DFT results

r2SCAN gives rhombohedral LaCu₂Ga in R3̄m a ρλ along the worst axis of 17.4 ×10⁻¹⁶ Ω m².

r2SCAN predicts that V3Ni7 in C2/m has a ρλ along the worst axis of 40.4 ×10⁻¹⁶ Ω m² and a transport spin polarization Pt of 8 %.